trigonal ordered W₀.₂₅Mo₀.₇₅Se₀.₅Te₁.₅ in No. 156; rev-vdW-DF2; length of lattice vector a: 3.477 Å; c-axis length: 27.59 Å
Bi2Te2Se in R-3m, sheet, 2 layers; rev-vdW-DF2; EA: 4.79 eV
rhombohedral MgGeN₂ (11-20) surface in No. 160, 8.0 Å film; DFT-PBEsol; EA: 4.26 eV
tetragonal LaScTe (1 0 0) surface in No. 129, 4.4 Å film; DFT-r2SCAN; DOS within ~0.2 eV of E_F: 1.405 states/eV per atom
hexagonal AlBNP in No. 187, neutral phosphorus-site vacancy, 48-atom cell; PBE+D3(BJ); mean outward relaxation of the nearest neighbours around the defect: -0.307 Å; maximum host-atom displacement: 0.307 Å
tetragonal K₄Na₂MnCl₈ in No. 139; DFT-PBEsol; cell volume per atom: 28.8 Å3/atom
hexagonal Re₂N in No. 194, neutral boron interstitial, 24-atom cell, N-rich; DFT-r2SCAN (remark: doubtful: it includes the strain energy of another functional's geometry); defect formation energy: 2.45 eV
GeBi₂Te₄, neutral tellurium antisite on the bismuth site in a sheet, under +1% of biaxial strain in its plane, 28-atom cell; RPBE (remark: doubtful: the moment doesn't fit the electron count, so bands are partly filled on this k-mesh); M_tot per cell: 0.526 Bohr magnetons; largest local spin magnetic moment μ_spin: 0.124 Bohr magnetons